formula	space group	system	functional	remark	E_ads(H2O) [eV]
BaGd2NiO5	Immm, #71	(010) facet	r²SCAN+U	with the H2O split	-1.67